DFT results

the Σ29 (423)[11-2] symmetric tilt grain boundary in bcc Ta by r2SCAN → shortest Ta-Ta contact 2.51 Å